First-principles data

| Compound | Space group | System | Functional | Remark | Result |
|---|---|---|---|---|---|
| Mg3Zn5S5Se3 | P3m1 | - | LDA | doubtful: the cell isn't fully relaxed | computed widest gap near the Fermi level 1.345 eV; computed gap between filled and empty levels 1.345 eV |
| Be2HgZn3S6 | C2 | (100)-oriented surface, 11.1 Å thin film | HSE06 | - | computed smallest direct gap 3.315 eV |
| CrGa4 | Im-3m | V(Cr)^× center, 25 atoms per supercell | r2SCAN | - | mean outward shift of the defect site's first shell of neighbours -0.069 Å; largest shift of a host atom 0.097 Å |
| Y2Pt3AlSi4 | P-4m2 | Pt(Y)^× center, 30 atoms per supercell | HSE06 | - | density of states within about 0.4 eV of the Fermi level 0.253 states/eV per atom |
| AgInSbS4 | Imma | - | HSE06 | - | computed band gap 0.0 eV |
| Ca2MoO5 | C2 | Sr substituting for Ca, 1 in 8 | HSE06 | - | lattice constant a 10.50 Å; lattice constant b 4.403 Å; lattice constant c 6.441 Å; mean distance from the doped site to its 6 nearest neighbours 2.487 Å; change in volume per atom 1.801 % |
| Sc2RhGa8 | Cmmm | - | r2SCAN | - | density of states within about 0.4 eV of the Fermi level 0.303 states/eV per atom |
| Co3Cu4 | R3 | - | r2SCAN | - | magnetic moment 0.8 μB per atom |
| In2Ga4P5Sb | Cm | Pb substituting for Ga (site 4 of 4), 1 in 12 | r2SCAN | - | lattice constant a 13.45 Å; lattice constant b 4.085 Å; lattice constant c 11.54 Å; mean distance from the doped site to its 4 nearest neighbours 2.704 Å; change in volume per atom 2.652 % |
| Zr2Zn3Al3 | Pmmm | - | OFR2 | - | density of states within about 0.4 eV of the Fermi level 0.284 states/eV per atom |
| Ta4Ga2C | - | slab cut parallel to the (100) plane, ≈7-Å-thick layer, indices in the ordered crystal's lattice basis | LDA | - | work function 4.6 eV |
| Hf2SnS5Se | - | In(Hf) center (next to 6 S) in a sheet, 1 in every 6 substituted | HSE06 | - | computed widest gap near the Fermi level 1.376 eV; computed gap between filled and empty levels 0.000 eV |
| NaO3 | Imm2 | (010)-oriented surface, 8.1 Å thin film | r2SCAN | - | mean distance to the nearest neighbour 1.577 Å; distance between the film's outermost nuclei 7.611 Å; shortest distance between two atoms 1.311 Å |
| TiS | P63/mmc | V substituting for Ti, 1 in 18 | r2SCAN+SOC | - | substitution energy 1.2 eV |
| RuB2 | Pmmn | - | PBEsol | - | density of states within about 0.2 eV of the Fermi level 0.215 states/eV per atom |
| InGaB4As6 | Cm | - | PET-OMat-S (machine-learned potential) | - | bulk modulus 92 GPa |